Formula, Space group, Case, Functional, Result, measured
AuCu II, -, -, PBE, density 14.40 g/cm^3; energy relative to competing phases -18 meV/atom; cohesive energy of the solid 3.33 eV/atom; N(EF) 0.27 per eV per atom, "AuCu (tetra-auricupride, P4/mmm): density 15.03 g/cm³"
Cu₃Na₂CsP₂, "R-3m, #166", -, HSEsol, magnetic moment 0.00 μB per atom, -
PbI₂, "P1, #1", -, PBE, magnetic moment 0.00 μB per atom, -
SrCsBr₃, "Cmcm, #63", -, r2SCAN+rVV10, V/N 38.0 Å^3/atom, -
Rh₂Ti, "P6₄22, #181", -, PBE, formation enthalpy -0.52 eV/atom, -
Pt₃IrNbTa₃, "Pmm2, #25", treated as non-magnetic, PBE, V/N 16.4 Å^3/atom, -
KN₅, "Cmcm, #63", -, r2SCAN, formation enthalpy 0.03 eV/atom, -
BiAl2SbO6, Pcc2, -, r2SCAN+rVV10, formation enthalpy -2.33 eV/atom, -
TiCaBaO₄, "I-4, #82", -, r2SCAN, magnetic moment 0.00 μB per atom, -
PaTcP, P63/mmc, -, r2SCAN+rVV10, magnetic moment 0.00 μB per atom, -
RbOH·2H₂O, "I4mm, #107", -, r2SCAN+rVV10, formation enthalpy -1.25 eV/atom, RbOH(H2O)2 (phase not stated): formation enthalpy -250.8 kcal/mol (298 K)
ScBF₆, "I-4, #82", -, r2SCAN, density 3.07 g/cm^3; energy relative to competing phases 44 meV/atom; cohesive energy of the solid 5.52 eV/atom, -
NbTaC, "P3m1, #156", -, r2SCAN, magnetic moment 0.00 μB per atom, -
Mn(BF4)F, I-4, -, r2SCAN+U, maximum atomic magnetic moment μ_max 4.14 μB; μ_0M_s 0.00 T; ferromagnetic stabilization energy relative to the lowest competing magnetic order -9.7 meV per magnetic atom, -
Na2MgCl4, Pbam, -, r2SCAN, magnetic moment 0.00 μB per atom, -
LiBa2Cd, Fm-3m, -, "r2SCAN, harmonic", "lowest zone-center optical phonon frequency from r2SCAN (imaginary modes shown as negative) 53 cm⁻¹; frequency of the top phonon branch at Γ at the r2SCAN level, ignoring LO-TO splitting 204 cm⁻¹; r2SCAN frequency of the softest cell-doubling mode (imaginary shown as negative) 32 cm⁻¹; max. imag. phonon freq. (r2SCAN, listed as negative, 0 if none) 0 cm⁻¹; highest phonon frequency calculated with r2SCAN 211 cm⁻¹; average phonon frequency (r2SCAN) 91 cm⁻¹", -